Computed values

We ran rev-vdW-DF2 on the loss of one H atom from adsorbed Rh(CH₂CHCH₂)(CO)₂ to the Rh(211) surface, leaving Rh(CH₂CHCH)(CO)₂* and H* and found that its dTS(C-H), breaking bond is 1.64 Å, its ν_imag of the transition state (magnitude, slab frozen) is 792 cm^-1, its net Bader charge of the adsorbate at the transition state is -0.36 e and its E_ZPE(TS) − E_ZPE(IS) is -0.11 eV.
We ran HSE06 on r²SCAN geometries on an O atom (bonded to 2 Ga; to 1 In and 2 Ga without the defect; 3.38 Å from the defect) at interstitial H (charge -1; as a hydroxyl; nearest metals In at 2.6 Å, In at 2.8 Å, In at 2.9 Å, Ga at 3.0 Å and In at 3.1 Å) in amorphous In-Ga-Zn oxide (In:Ga:Zn = 2:2:1) (remark: such values missed their lab check; a learned potential made the glass; the structure isn't a minimum in HSE06; metals trap two of the electrons, and in HSE06 such forms are almost never as stable as charge +1; includes a lasting rearrangement of the glass) and found that its C_Q(¹⁷O) is -4.57 MHz.
We ran optB88-vdW//rev-vdW-DF2 on the surface reaction HCOOH(ads) + Br(ads) → HCOO(ads) + HBr(ads) on Mo(110) (remark: the same calculation in rev-vdW-DF2 missed its lab check) and found that its activation barrier with respect to the separately adsorbed reactants is 1.46 eV.
We ran r²SCAN+rVV10 on the reaction C6H6N* + H2O → aniline + OH* at a full inhibitor layer of aniline (bound by aniline → C6H6N* + ½ H2; 2.0 per nm²) on pristine W(110) (simulation cell cross-section 1.48 nm²) (remark: the saddle covers only part of the step; the top comes before the co-reactant splits) and found that its transition-state Bader charge of the reacting N atom is -1.27 e, its transition-state Bader charge of the reacting O atom is -1.15 e and its transition-state Bader charge of the reacting H atom is 0.58 e.
We ran ωB97M-V//ωB97X-D3(BJ) on the gas-phase dissociation BeF2⁺ → BeF⁺ + F (remark: not checked against measurements; unsure, as CCSD(T) disagrees) and found that its ΔE_diss(0 K) is 1.36 eV.
When the reaction Ru(cymene)(chd) → Ru(cymene)* + chd (Ru(cymene)(chd) = (1,3-cyclohexadiene)(p-cymene)ruthenium) on amorphous Al₂O₃ surface bearing 7.2 OH groups per nm² (simulation cell cross-section 1.11 nm²) is calculated with ωB97M-V//r²SCAN+rVV10 (remark: r2SCAN+rVV10 missed its lab check on barriers; a lower path may exist; crowded by its periodic images; one patch of a glass that a learned potential made; the products lie above the transition state; the saddle may be that of another motion; the slab has a lower form), the TS energy relative to separated reactants is 0.18 eV.
When the reaction Ru(PhEt)(Et-chd) → Ru(PhEt)* + Et-chd (Ru(PhEt)(Et-chd) = (1-ethyl-1,4-cyclohexadiene)(ethylbenzene)ruthenium) on amorphous HfO₂ surface bearing 6.7 OH groups per nm² (simulation cell cross-section 1.19 nm²) is calculated with optB88-vdW//r²SCAN+rVV10 (remark: r2SCAN+rVV10 missed its lab check on barriers; a higher saddle may lie on the way; a lower path may exist; a structure isn't fully relaxed; crowded by its periodic images; one patch of a glass that a learned potential made; the saddle may be that of another motion), the energy barrier with respect to the adsorbed state is 2.48 eV.
When a Si₂Ge≡Ge• centre near the SiO₂/relaxed Si₀.₅Ge₀.₅(001) interface (1.4 Å into the Si0.5Ge0.5 from interface 1, total charge 0, reaction: Ge-H → bare Ge + H in a nearby bond) is calculated with HISS (remark: one path at one site in one model; the same calculation in HSE06 missed its lab check), the activation energy of the forward reaction is 2.49 eV, the reverse barrier is 0.68 eV and the reaction energy, ΔE is 1.80 eV.
When the reaction SiH4(g) → SiH3* + H* (dissociative adsorption) at the two atoms of one dimer (bare Si and bare Si) on clean Si(001)-(2×1) with a subsurface Ga atom under the reaction site (periodic surface cell, 2.36 nm²) is calculated with transition-state theory on rev-vdW-DF2//r²SCAN+rVV10 (remark: r2SCAN+rVV10 missed its lab check on barriers), the log10 of the rate constant in s⁻¹ from the adsorbed state at 800 °C is 10.2.
We ran r²SCAN on HSE06 geometries on Pt on Si's site in diamond cubic Si in Fd-3m (charge -1, spin 1/2, about C1 symmetry) (remark: not the lowest state that a search found; the ground state is unsure) and found that its total platinum spin population is 0.21 electrons and its total silicon spin population is 0.79 electrons.
When the reaction Ti(CH3CH(CH3)O)* + H* → Ti* + CH3CH(CH3)OH* on Si-terminated C49-TiSi2(021) (axes a < c < b) is calculated with RPBE//rev-vdW-DF2 (remark: this method puts whole depositions too far uphill), the ΔE of reaction with adsorbates at infinite separation is 1.88 eV.
We ran PBE0-D3(BJ)//ωB97X-D3(BJ) on the gas-phase formation of BCl₂SiHCl₂ and HCl from BCl₃ and SiH₂Cl₂ by silylation (remark: not checked against measurements) and found that its enthalpic barrier at 298 K from infinitely separated reactants along the singlet reaction path is 158.8 kJ/mol.
We ran G0W0 from r²SCAN + r²SCAN+rVV10 relaxation energies on indium at the tungsten position in tungstenite (tungsten disulfide) in P6₃/mmc (remark: not converged with the cell's size; not checked against measurements) and found that its charge-state transition level (2-/1-) referenced to the VBM is 1.10 eV.
When rearranged OH-terminated amorphous Ta₂O₅ after adsorption of 6.3 HF/nm² (1.27 nm^2 surface supercell) is calculated with rev-vdW-DF2//r²SCAN+rVV10 (remark: a rebuilt layer, which a real surface needn't reach; one patch of a glass that a learned potential made), the shift of the vacuum level from the unmodified surface, relative to the potential deep in the slab is 1.07 eV.
When an O vacancy in amorphous In-Ga oxide (In:Ga = 3:1) (180-atom sample no. 8, Fermi level at the conduction band minimum, against ½O2) is calculated with r2SCAN meta-GGA (remark: a learned potential made the glass; not checked against measurements; corrected for the glass's own relaxation), the formation energy E^f[X^q] of the lowest-energy site, q = +2 is 1.11 eV.
We ran r²SCAN+rVV10 with spin–orbit coupling on V_O + V_O (adjacent, same plane) in freestanding 1L SnO (remark: such values missed their lab check) and found that its charge-state transition level (0/1+) referenced to the VBM is 1.18 eV, its charge-state transition level (0/1+) under the CBM is 2.23 eV, its CTL (+1/0) w.r.t. vacuum is -4.68 eV, its charge-state transition level (1-/0) referenced to the VBM is 2.53 eV, its charge-state transition level (1-/0) under the CBM is 0.87 eV and its CTL (0/-1) w.r.t. vacuum is -3.33 eV.
We ran r²SCAN+rVV10 on the (101̄0)-plane 180° domain wall of wz-Ga₀.₆₃₀Sc₀.₃₇₀N (zigzag IDB* wall, 1 random configuration, cell size 216 sites) (remark: not checked against measurements) and found that its domain-wall energy is 200 mJ/m² and its mean areal energy barrier for flat-wall motion over one step is 307 mJ/m².
We ran DD-PBE0 on oxygen vacancy in low-density amorphous InGaZnO₄ (5.53 g/cm³) (structure 5, 168 atoms per cell, EF = EC, μ = ½E(O₂)) (remark: a learned potential made the glass; not checked against measurements; corrected for the glass's own relaxation) and found that its formation energy E^f[X^q] of the lowest-energy site, q = +2 is 3.59 eV.
We ran ωB97M-V//ωB97X-D3(BJ) on gaseous IrO2Cl⁺ (cation of: chlorodioxoiridium) and found that its ground-state 2S + 1 value is 2.
When the gas-phase dissociative ionization e⁻ + BCl2(dmp) → BCl2 + dmp⁺ (rearranged) + 2 e⁻ (dmp: 3-dimethylaminopropyl) is calculated with ωB97M-V//ωB97X-D3(BJ) (remark: not checked against measurements), the minimum energy thermochemically required for the reaction at 0 K is 10.44 eV.
When cyclo[CH(SiH₃)CHCHCHCH]* → cyclo[CH(SiH₂)CHCHCHCH]* + H* on CsCl-type RuSi(110) with mixed Ru/Si termination is calculated with r²SCAN+rVV10//rev-vdW-DF2 (remark: not checked against measurements), the ΔE of reaction with adsorbates at infinite separation is -0.03 eV.
When the band of the antisymmetric C-H stretch of CH3 bonded to N (2 modes per cell) at the reacting site after the step N-H* + SiMe2(NMe2)2 → N-SiMe2(NMe2)* + HNMe2 on β-Si₃N₄(0001) with surface densities of 6.0 nm⁻² for NH₂ and 6.0 nm⁻² for NH (supercell cross-section 1.5 nm²) is calculated with rev-vdW-DF2 (remark: such values missed their lab check in r2SCAN+rVV10; the product may have lower forms), the harmonic vibrational frequency (intensity-weighted average) is 3019 cm^-1.
We ran LAK on r²SCAN geometries on an O atom (bonded to 4 Zn; 2.82 Å from the defect) at interstitial H (charge -1; as a hydroxyl; nearest metals Zn at 2.4 Å, Zn at 2.5 Å, Zn at 2.5 Å, Zn at 2.5 Å and Zn at 2.6 Å) in amorphous In-Zn oxide (In:Zn = 1:5) (remark: such values missed their lab check; a learned potential made the glass; it may ionize in a larger cell; metals trap two of the electrons, and in HSE06 such forms are almost never as stable as charge +1; the sign means little, as η is near 1) and found that its C_Q(¹⁷O) is 2.37 MHz.
We ran a collision-limit estimate on ωB97M-V//PBE0-D3(BJ) on the gas-phase reaction Cu(nacnac)(NCMe) → Cu(nacnac) + MeCN (NCMe: acetonitrile, nacnac: N,N'-dimethyl-2,4-pentanediiminato) (remark: not checked against measurements) and found that its log10 of the upper-bound first-order rate constant (s⁻¹) in the high-pressure limit at 200 °C is 8.8, its log10 of the upper-bound first-order rate constant (s⁻¹) in the high-pressure limit at 300 °C is 10.2 and its log10 of the upper-bound first-order rate constant (s⁻¹) in the high-pressure limit at 400 °C is 11.2.